Simulation summary

According to ωB97X-D3(BJ), the gas-phase abstraction reaction of GeH4 with CF3 to give GeH3 and CHF3 has a distance between the Ge and H atoms of the reacting bond in the first reactant of 1.53 Å, a Mayer's bond order for the reacting germanium-hydrogen bond in the first-listed reactant of 0.96 and a Hirshfeld charge of Ge in the first reactant of 0.24 e. According to B3LYP-D4/C-PCM, the transition state in the aqueous cleavage of the Ge-H bond of Ge(SiH3)3-H (a cluster model of SiGe) by water (helped by NH3) (3 further explicit waters, etchant at 1 mol/L, direct path with no adduct; at this point: Ge-O forms, Ge-H breaks and H transfer) has a Ge–H distance to the leaving group of 2.059 Å, an imaginary frequency (absolute value) of 1198 cm-1, an interatomic distance r(Ge-O) for the developing bond of 1.974 Å and an attack angle relative to the bond to the leaving group of 178 degrees. According to ωB97X-D3(BJ), the transition state of the gas-phase oxidative addition IrCp(CO) + GeH4 → IrH(GeH3)Cp(CO) (reaction path with spin multiplicity 3) has a bond-breaking Ge···H distance of 1.66 Å, a Ge-H Mayer bond order (breaking bond) of 0.67, an Ir···Ge separation in the nascent bond of 2.74 Å, a Mayer's bond order for the nascent iridium-germanium bond of 0.35, an Ir···H separation in the nascent bond of 1.80 Å and a Mayer's bond order for the nascent iridium-hydrogen bond of 0.32. According to ωB97X-D3(BJ), the transition state of the gas-phase ligand exchange GeH4 + Al(N(CH3)2)3 → GeH3N(CH3)2 + AlH(N(CH3)2)2 (on the S = 0 spin surface) has a bond-breaking Ge···H distance of 1.76 Å, a Ge-H Mayer bond order (breaking bond) of 0.49, a bond-breaking Al···N distance of 1.91 Å, an Al-N Mayer bond order (breaking bond) of 0.73, a Ge···N separation in the nascent bond of 2.14 Å and a Mayer's bond order for the nascent germanium-nitrogen bond of 0.45. At the ωB97X-D3(BJ) level, the GeH4 + O → GeH3 + OH abstraction transition state in the gas phase (reaction path with spin multiplicity 3) shows a bond-breaking Ge···H distance of 1.58 Å, a Ge-H Mayer bond order (breaking bond) of 0.79, an O···H separation in the nascent bond of 1.58 Å and a Mayer's bond order for the nascent oxygen-hydrogen bond of 0.18. According to B3LYP-D4/C-PCM, the transition state in the aqueous oxidation of the Ge-H bond of GeH(SiH3)2-H (a cluster model of SiGe) by H2O2 with F⁻ (3 further explicit waters, etchant at 1 mol/L, its parts already together, one-step oxidation; at this point: Ge-O forms, H-O forms, Ge-H breaks, O-O breaks and H transfer) has a Ge–H distance to the leaving group of 1.671 Å, an imaginary frequency (absolute value) of 844 cm-1, an interatomic distance r(Ge-O) for the developing bond of 2.930 Å and an attack angle relative to the bond to the leaving group of 9 degrees. According to B3LYP-D4/C-PCM, the first transition state in the aqueous oxidation of the Ge-H bond of Ge(SiH3)(OH)2-H (a cluster model of SiGe) by H2O2 (3 further explicit waters, etchant at 1 mol/L, multistep oxidation; at this point: Ge-O forms and 2 H transfers) has a Ge–H distance to the leaving group of 1.538 Å, an imaginary frequency (absolute value) of 736 cm-1, an interatomic distance r(Ge-O) for the developing bond of 2.133 Å and an attack angle relative to the bond to the leaving group of 80 degrees. According to ωB97X-D3(BJ), the gas-phase TS for protolytic formation of GeH3OC(CH3)(O) from GeH4 and CH3C(O)OH with release of H2 (on the S = 0 spin surface) has a bond-breaking Ge···H distance of 1.83 Å, a Ge-H Mayer bond order (breaking bond) of 0.42, a bond-breaking H···O distance of 1.29 Å, a H-O Mayer bond order (breaking bond) of 0.35, a Ge···O separation in the nascent bond of 2.04 Å and a Mayer's bond order for the nascent germanium-oxygen bond of 0.53.